First-principles data

1. hexagonal ZrNbAlC (P63mc): DFT (r2SCAN) lattice constant a 3.194 Å, lattice constant c 14.32 Å, density 5.855 g/cm³, mean distance to the nearest neighbour 2.393 Å, shortest distance from Al to another atom 2.893 Å